When a SnTe5(100) slab (space group P2/m) (thickness t = 21.9 Å) is calculated with DFT-r2SCAN, the work function φ is 5.3 eV.
We ran PBEsol+DMFT on Cu2MgO4 (space group Imma) and found that its maximum PM-phase persistent d-shell moment is 0.511 μB and its largest instantaneous d-electron local moment is 1.005 μB.
We ran DFT-r2SCAN on a Ni-for-Cu substitution (NiCu) in GaCuHf4C2 (space group P-6m2) (site fraction 1/4) and found that its unit-cell edge length a is 3.268 angstrom, its lattice parameter c is 13.56 angstrom, its average distance from the dopant site to its 6 nearest neighbors is 2.704 angstrom and its ΔV_atom/V_atom is -0.594 %.
When a neutral missing P atom (VP) (9-fold site) in ordered Cs1.5Rb0.5AgP (space group Pm) (32 atoms per supercell, pure elements as reference) is calculated with PET-OMat-S (machine-learned potential), the formation energy E_f is 2.2 eV.
We ran DFT-r2SCAN on a Nb-for-Ta substitution (NbTa) in PtCo5TaTi (space group Pmm2) (site fraction 1/4) and found that its DOS within ~0.4 eV of E_F is 0.814 states/eV per atom.
We ran PET-MAD-S 1.6 (machine-learned potential) on ordered Hf5Zn2Al0.5Ga0.5 (space group Cmmm) and found that its formation energy is -0.2 eV atom⁻¹.
When CuBSSe (space group I212121) is calculated with PET-OMat-S (machine-learned potential), the polycrystalline shear modulus in the Voigt-Reuss-Hill approximation is 54.73 GPa, the VRH Young's modulus is 138.6 GPa, the Poisson's ratio (Hill) is 0.266, the longitudinal wave velocity of the polycrystalline aggregate is 5.903 km/s, the v_t (polycrystal) is 3.332 km/s and the θ_D^el is 441.5 K.
When an As-for-Bi substitution (AsBi) in Y4Sb3Bi (space group Pm-3m) (site fraction 1/4) is calculated with DFT-HSE06, the calculated HOMO-LUMO energy gap ΔE_HL is 0.000 eV.
When a lanthanum platinum borocarbide(100) slab (space group I4/mmm) (thickness t = 9.6 Å) is calculated with DFT-r2SCAN, the work function φ is 4.2 eV.
When a neutral missing Cs atom (VCs) (5-fold site) in MnCs3O3 (space group P1) (28 atoms per supercell, pure elements as reference) is calculated with DFT-HSE06, the formation energy E_f is 1.2 eV.
We ran DFT-r2SCAN on a Re-for-Ni substitution (ReNi) in L10 FeNi (space group P4/mmm) (site fraction 1/16) (remark: doubtful) and found that its DOS within ~0.4 eV of E_F is 0.657 states/eV per atom, its spin polarisation near the Fermi level is -46.29 %, its total spin moment per cell is 53.56 μB and its max. atomic spin moment m_s is 2.940 μB.
We ran r²SCAN+SOC on ZnZr4N3 (space group P63/mmc) and found that its DOS within ~0.4 eV of E_F is 0.380 states/eV per atom.
We ran vdW-DF on a Ga2Ca2Sr(100) slab (space group I4/mmm) (thickness t = 9.7 Å) and found that its DOS within ~0.2 eV of E_F is 0.797 states/eV per atom.
When Ba11CaSi24 (space group R-3m) is calculated with mBEEF, the DOS within ~0.4 eV of E_F is 0.510 states/eV per atom.
We ran DFT (LDA) on Bi2CN17 (space group P1) (middle dopant–dopant configuration) and found that its total spin moment per cell is 2 μB and its max. atomic spin moment m_s is 1.069 μB.
When Ni2Ti3Si4 (space group C2/m) is calculated with v2-sregTM, the DOS within ~0.2 eV of E_F is 0.489 states/eV per atom.